Relaxed structures from a DFT study of Al(CH3)F adsorbed on Pt(111)

They can include metastable forms and reference structures, such as a clean host or a free molecule. Learned potentials proposed many of the starting structures, and made any amorphous part.

A slab (AlCFH3Pt76), relaxed in rev-vdW-DF2 with the first 38 atoms held:
82
Lattice="12.1874 0 0 -6.0937 10.5546 0 0 0 25" pbc="T T F"
Pt 0 0 6
Pt 4.811 0.555 6
Pt 9.622 1.111 6
Pt 2.245 1.667 6
Pt 7.056 2.222 6
Pt -0.321 2.777 6
Pt 4.49 3.333 6
Pt 9.301 3.889 6
Pt 1.924 4.444 6
Pt 6.735 5 6
Pt -0.641 5.555 6
Pt 4.169 6.111 6
Pt -3.207 6.666 6
Pt 1.604 7.222 6
Pt 6.414 7.777 6
Pt -0.962 8.333 6
Pt 3.849 8.888 6
Pt -3.528 9.444 6
Pt 1.283 9.999 6
Pt 3.207 0.37 8.283
Pt 8.018 0.926 8.283
Pt 0.641 1.481 8.283
Pt 5.452 2.037 8.283
Pt 10.263 2.592 8.283
Pt 2.886 3.148 8.283
Pt 7.697 3.703 8.283
Pt 0.321 4.259 8.283
Pt 5.132 4.814 8.283
Pt -2.245 5.37 8.283
Pt 2.566 5.925 8.283
Pt 7.377 6.481 8.283
Pt 0 7.036 8.283
Pt 4.811 7.592 8.283
Pt -2.566 8.147 8.283
Pt 2.245 8.703 8.283
Pt -5.132 9.258 8.283
Pt -0.321 9.814 8.283
Pt 4.49 10.369 8.283
Pt 1.606 0.181 10.536
Pt 6.421 0.741 10.533
Pt 11.229 1.285 10.531
Pt 3.859 1.862 10.546
Pt 8.662 2.405 10.54
Pt 1.289 2.963 10.535
Pt 6.098 3.531 10.547
Pt -1.282 4.071 10.535
Pt 3.545 4.636 10.547
Pt 8.338 5.187 10.543
Pt 0.966 5.739 10.54
Pt -1.613 6.852 10.536
Pt 3.216 7.402 10.544
Pt 0.642 8.514 10.535
Pt -1.928 9.627 10.533
Pt 2.898 10.172 10.536
Pt 5.788 6.317 10.626
Pt -4.195 7.953 10.589
Pt 5.468 9.042 10.59
Pt -0.005 0.025 12.817
Pt 4.826 0.56 12.828
Pt 9.631 1.113 12.831
Pt 2.256 1.673 12.828
Pt 7.069 2.197 12.834
Pt -0.311 2.784 12.826
Pt 9.337 3.88 12.837
Pt 1.912 4.436 12.832
Pt -0.629 5.557 12.83
Pt -3.174 6.663 12.835
Pt 1.584 7.242 12.837
Pt -0.956 8.339 12.833
Pt 3.83 8.907 12.837
Pt -3.501 9.455 12.814
Pt 1.281 10.004 12.832
Pt 4.496 3.334 12.857
Pt 6.815 4.929 12.874
Pt 4.081 6.118 12.873
Pt 6.436 7.819 13.159
Al 5.603 5.882 14.7
C 6.662 8.324 15.195
H -5.09 9.332 15.222
H 7.357 7.637 15.7
H 5.69 8.356 15.708
F 5.521 5.693 16.34

A slab (AlCFH3Pt76), relaxed in rev-vdW-DF2 with the first 38 atoms held:
82
Lattice="12.1874 0 0 -6.0937 10.5546 0 0 0 25" pbc="T T F"
Pt 0 0 6
Pt 4.811 0.555 6
Pt 9.622 1.111 6
Pt 2.245 1.667 6
Pt 7.056 2.222 6
Pt -0.321 2.777 6
Pt 4.49 3.333 6
Pt 9.301 3.889 6
Pt 1.924 4.444 6
Pt 6.735 5 6
Pt -0.641 5.555 6
Pt 4.169 6.111 6
Pt -3.207 6.666 6
Pt 1.604 7.222 6
Pt 6.414 7.777 6
Pt -0.962 8.333 6
Pt 3.849 8.888 6
Pt -3.528 9.444 6
Pt 1.283 9.999 6
Pt 3.207 0.37 8.283
Pt 8.018 0.926 8.283
Pt 0.641 1.481 8.283
Pt 5.452 2.037 8.283
Pt 10.263 2.592 8.283
Pt 2.886 3.148 8.283
Pt 7.697 3.703 8.283
Pt 0.321 4.259 8.283
Pt 5.132 4.814 8.283
Pt -2.245 5.37 8.283
Pt 2.566 5.925 8.283
Pt 7.377 6.481 8.283
Pt 0 7.036 8.283
Pt 4.811 7.592 8.283
Pt -2.566 8.147 8.283
Pt 2.245 8.703 8.283
Pt -5.132 9.258 8.283
Pt -0.321 9.814 8.283
Pt 4.49 10.369 8.283
Pt 1.616 0.2 10.549
Pt 6.41 0.739 10.536
Pt 11.235 1.302 10.549
Pt 8.656 2.406 10.536
Pt -1.273 4.065 10.548
Pt 8.338 5.179 10.532
Pt 0.975 5.721 10.548
Pt 5.77 6.295 10.537
Pt -1.596 6.841 10.538
Pt 3.21 7.395 10.538
Pt -4.164 7.965 10.537
Pt 0.646 8.508 10.536
Pt 5.46 9.08 10.54
Pt -1.922 9.634 10.539
Pt 2.89 10.183 10.536
Pt 3.853 1.874 10.588
Pt 1.292 2.961 10.58
Pt 6.073 3.515 10.569
Pt 3.537 4.606 10.589
Pt 4.828 0.549 12.834
Pt 9.618 1.104 12.831
Pt 7.07 2.22 12.821
Pt 9.292 3.901 12.833
Pt 6.748 5.014 12.821
Pt -0.647 5.575 12.835
Pt 4.183 6.128 12.835
Pt -3.203 6.669 12.83
Pt 1.605 7.24 12.835
Pt 6.424 7.778 12.831
Pt -0.957 8.336 12.831
Pt 3.854 8.894 12.829
Pt -3.52 9.434 12.836
Pt 1.288 10.002 12.826
Pt 6.096 10.543 12.835
Pt 2.285 1.619 12.903
Pt -0.384 2.774 12.892
Pt 1.949 4.507 12.901
Pt 4.527 3.34 13.069
Al 1.25 2.964 14.675
C 4.735 3.374 15.134
H 5.799 3.492 15.374
H 4.356 2.423 15.53
H 4.159 4.225 15.521
F 1.316 2.97 16.326

A slab (AlCFH3Pt76), relaxed in rev-vdW-DF2 with the first 38 atoms held:
82
Lattice="12.1874 0 0 -6.0937 10.5546 0 0 0 25" pbc="T T F"
Pt 0 0 6
Pt 4.811 0.555 6
Pt 9.622 1.111 6
Pt 2.245 1.667 6
Pt 7.056 2.222 6
Pt -0.321 2.777 6
Pt 4.49 3.333 6
Pt 9.301 3.889 6
Pt 1.924 4.444 6
Pt 6.735 5 6
Pt -0.641 5.555 6
Pt 4.169 6.111 6
Pt -3.207 6.666 6
Pt 1.604 7.222 6
Pt 6.414 7.777 6
Pt -0.962 8.333 6
Pt 3.849 8.888 6
Pt -3.528 9.444 6
Pt 1.283 9.999 6
Pt 3.207 0.37 8.283
Pt 8.018 0.926 8.283
Pt 0.641 1.481 8.283
Pt 5.452 2.037 8.283
Pt 10.263 2.592 8.283
Pt 2.886 3.148 8.283
Pt 7.697 3.703 8.283
Pt 0.321 4.259 8.283
Pt 5.132 4.814 8.283
Pt -2.245 5.37 8.283
Pt 2.566 5.925 8.283
Pt 7.377 6.481 8.283
Pt 0 7.036 8.283
Pt 4.811 7.592 8.283
Pt -2.566 8.147 8.283
Pt 2.245 8.703 8.283
Pt -5.132 9.258 8.283
Pt -0.321 9.814 8.283
Pt 4.49 10.369 8.283
Pt 1.609 0.175 10.541
Pt 6.416 0.729 10.544
Pt 11.227 1.291 10.54
Pt 3.854 1.84 10.541
Pt 8.662 2.402 10.541
Pt 1.288 2.958 10.542
Pt 6.096 3.512 10.54
Pt -1.276 4.075 10.544
Pt 3.529 4.624 10.542
Pt 8.342 5.183 10.543
Pt 5.768 6.291 10.542
Pt 3.199 7.402 10.548
Pt -4.168 7.956 10.542
Pt 5.449 9.067 10.541
Pt -1.916 9.614 10.548
Pt 2.883 10.176 10.544
Pt 0.966 5.741 10.555
Pt -1.598 6.851 10.555
Pt 0.639 8.504 10.564
Pt 4.811 0.553 12.838
Pt 9.628 1.11 12.834
Pt 2.251 1.661 12.834
Pt 7.057 2.224 12.834
Pt -0.313 2.769 12.833
Pt 4.495 3.333 12.833
Pt 9.302 3.886 12.834
Pt 1.933 4.436 12.838
Pt 6.736 4.998 12.832
Pt -0.643 5.537 12.845
Pt 4.17 6.113 12.838
Pt -3.209 6.664 12.839
Pt 6.42 7.777 12.833
Pt 3.857 8.884 12.837
Pt -3.519 9.441 12.838
Pt 1.292 10.01 12.842
Pt -6.088 10.553 12.832
Pt 1.624 7.216 12.913
Pt -0.971 8.341 12.914
Al 0.26 7.622 15
F -0.358 6.203 15.671
H 1.266 9.876 15.792
C 0.858 8.98 16.284
H 1.636 8.545 16.929
H 0.006 9.28 16.913

A slab (AlCFH3Pt76), relaxed in rev-vdW-DF2 with the first 38 atoms held:
82
Lattice="12.1874 0 0 -6.0937 10.5546 0 0 0 25" pbc="T T F"
Pt 0 0 6
Pt 4.811 0.555 6
Pt 9.622 1.111 6
Pt 2.245 1.667 6
Pt 7.056 2.222 6
Pt -0.321 2.777 6
Pt 4.49 3.333 6
Pt 9.301 3.889 6
Pt 1.924 4.444 6
Pt 6.735 5 6
Pt -0.641 5.555 6
Pt 4.169 6.111 6
Pt -3.207 6.666 6
Pt 1.604 7.222 6
Pt 6.414 7.777 6
Pt -0.962 8.333 6
Pt 3.849 8.888 6
Pt -3.528 9.444 6
Pt 1.283 9.999 6
Pt 3.207 0.37 8.283
Pt 8.018 0.926 8.283
Pt 0.641 1.481 8.283
Pt 5.452 2.037 8.283
Pt 10.263 2.592 8.283
Pt 2.886 3.148 8.283
Pt 7.697 3.703 8.283
Pt 0.321 4.259 8.283
Pt 5.132 4.814 8.283
Pt -2.245 5.37 8.283
Pt 2.566 5.925 8.283
Pt 7.377 6.481 8.283
Pt 0 7.036 8.283
Pt 4.811 7.592 8.283
Pt -2.566 8.147 8.283
Pt 2.245 8.703 8.283
Pt -5.132 9.258 8.283
Pt -0.321 9.814 8.283
Pt 4.49 10.369 8.283
Pt 1.614 0.178 10.541
Pt 6.42 0.738 10.543
Pt 11.234 1.299 10.542
Pt 3.858 1.844 10.543
Pt 8.669 2.411 10.542
Pt 1.29 2.96 10.542
Pt 6.101 3.517 10.54
Pt -1.272 4.082 10.549
Pt 3.53 4.626 10.542
Pt 8.351 5.186 10.544
Pt 5.779 6.294 10.541
Pt 3.205 7.405 10.544
Pt -4.157 7.957 10.544
Pt 5.459 9.071 10.539
Pt -1.913 9.617 10.548
Pt 2.89 10.185 10.542
Pt 0.963 5.739 10.556
Pt -1.587 6.851 10.564
Pt 0.642 8.514 10.556
Pt 0.017 0.009 12.833
Pt 4.826 0.558 12.839
Pt 9.641 1.121 12.834
Pt 2.261 1.674 12.833
Pt 7.072 2.231 12.834
Pt -0.304 2.791 12.838
Pt 4.51 3.339 12.832
Pt 9.323 3.895 12.838
Pt 1.947 4.446 12.838
Pt 6.752 5.005 12.834
Pt 4.192 6.115 12.833
Pt -3.201 6.673 12.843
Pt 1.641 7.232 12.845
Pt 6.43 7.788 12.833
Pt 3.871 8.903 12.833
Pt -3.51 9.456 12.837
Pt 1.303 10.014 12.838
Pt -0.625 5.546 12.915
Pt -0.949 8.359 12.913
Al -0.605 6.976 14.998
F 0.939 7.148 15.657
H -3.045 6.656 15.809
C -2.071 6.818 16.293
H -2.124 7.741 16.891
H -1.865 5.973 16.968

A slab (AlCFH3Pt76), relaxed in rev-vdW-DF2 with the first 38 atoms held:
82
Lattice="12.1874 0 0 -6.0937 10.5546 0 0 0 25" pbc="T T F"
Pt 0 0 6
Pt 4.811 0.555 6
Pt 9.622 1.111 6
Pt 2.245 1.667 6
Pt 7.056 2.222 6
Pt -0.321 2.777 6
Pt 4.49 3.333 6
Pt 9.301 3.889 6
Pt 1.924 4.444 6
Pt 6.735 5 6
Pt -0.641 5.555 6
Pt 4.169 6.111 6
Pt -3.207 6.666 6
Pt 1.604 7.222 6
Pt 6.414 7.777 6
Pt -0.962 8.333 6
Pt 3.849 8.888 6
Pt -3.528 9.444 6
Pt 1.283 9.999 6
Pt 3.207 0.37 8.283
Pt 8.018 0.926 8.283
Pt 0.641 1.481 8.283
Pt 5.452 2.037 8.283
Pt 10.263 2.592 8.283
Pt 2.886 3.148 8.283
Pt 7.697 3.703 8.283
Pt 0.321 4.259 8.283
Pt 5.132 4.814 8.283
Pt -2.245 5.37 8.283
Pt 2.566 5.925 8.283
Pt 7.377 6.481 8.283
Pt 0 7.036 8.283
Pt 4.811 7.592 8.283
Pt -2.566 8.147 8.283
Pt 2.245 8.703 8.283
Pt -5.132 9.258 8.283
Pt -0.321 9.814 8.283
Pt 4.49 10.369 8.283
Pt 1.605 0.183 10.541
Pt 6.419 0.734 10.536
Pt 11.227 1.293 10.535
Pt 3.856 1.859 10.537
Pt 8.659 2.404 10.54
Pt 1.293 2.967 10.532
Pt 6.096 3.522 10.543
Pt -1.284 4.073 10.534
Pt 8.327 5.189 10.546
Pt 0.968 5.738 10.535
Pt -1.615 6.848 10.544
Pt -4.18 7.952 10.547
Pt 0.648 8.507 10.532
Pt 5.452 9.066 10.543
Pt -1.926 9.626 10.534
Pt 2.891 10.169 10.536
Pt 3.552 4.652 10.586
Pt 5.752 6.292 10.63
Pt 3.234 7.382 10.59
Pt 0.002 0.035 12.838
Pt 4.822 0.546 12.831
Pt 9.628 1.12 12.831
Pt 2.252 1.675 12.83
Pt 7.064 2.192 12.836
Pt -0.314 2.787 12.825
Pt 4.5 3.307 12.834
Pt 9.333 3.88 12.832
Pt 1.926 4.433 12.815
Pt -0.636 5.561 12.829
Pt 1.593 7.239 12.818
Pt -0.962 8.34 12.829
Pt 3.846 8.919 12.836
Pt -3.501 9.463 12.834
Pt 1.289 9.995 12.834
Pt 6.789 4.912 12.876
Pt -3.196 6.668 12.857
Pt 6.445 7.881 12.871
Pt 4.14 6.109 13.163
Al 6.241 6.355 14.699
H 2.514 5.926 15.234
C 3.605 6.049 15.203
H 4.063 5.186 15.709
H 3.86 6.99 15.71
F 6.455 6.382 16.338
